DFT-PBEsol gives a sheet of OTl2 in R-3m, rhombohedral (4-layer slab) a calculated band gap of 0.74 eV.
Experiment gives NaO3Sb (R-3) a band gap of 3.6 eV (ilmenite). DFT-PBEsol predicts that ilmenite NaO3Sb has a calculated band gap of 2.79 eV.